DFT results

* bare (100)-oriented Si substrate with p(2×2)-ordered buckled dimers vs. an a-HfO2 substrate with 6.7 surface OH groups/nm², initial uptake of B2H6 with no inhibitor, P_prec = 10 Pa: transition-state theory on r²SCAN+rVV10 (no better than guessing on published processes) (remark: this method missed its lab check on sticking probabilities; first steps on ideal surfaces, not a film's selectivity; one patch of a glass that a learned potential made; this approach missed its lab check on selectivity; uptake on HfO2 may be too low; uptake on bare Si may be too low) log₁₀ of the uptake rate on bare Si relative to that on HfO2 (T = 400 °C) 3.6